According to r2SCAN ΔSCF, the Al$_{\mathrm{Zn}}$–O$_{\mathrm{i}}$ center in InGaZnO$_{4}$ in P2/m (Ga and Zn ordered in rows, charge -1, on the O site with 2 Ga at 1.89 to 1.90 Å and 2 Zn at 1.99 to 2.34 Å, atom: O with 1 Al at 1.76 Å, 1 Ga at 1.79 Å and 1 Zn at 2.04 Å, part of the defect) (remark: such values missed their lab check) has a ΔE$_{B}$(O 1s) relative to the perfect-crystal O site average of -1.75 eV, an initial-state contribution to the O 1s core-level shift relative to the average over O sites in the perfect crystal of -2.18 eV and a final-state term of the O 1s CLS (referenced to the mean of all O sites in the defect-free bulk) of 0.43 eV.